First-principles data

a vertical SrFI/Mo0.5W0.5S2 heterostructure of monolayers was studied in r2SCAN+rVV10, where its binding energy between the layers equals 12.2 meV/Å^2, its interlayer distance equals 3.61 Å and its interface dipole potential step equals -0.0858 eV.